- Sm₃WO₉B (P6₃, hexagonal): r2SCAN specific heat capacity at constant volume c_V (T = 298 K) 0.321 J g⁻¹ K⁻¹
- BiSbF8 (P21/m): r2SCAN+rVV10 ΔE_hull 0.0 meV per atom, E_coh per atom 3.80 eV per atom, density ρ 5.61 g/cm^3, SOC-corrected formation energy -2.494 eV per atom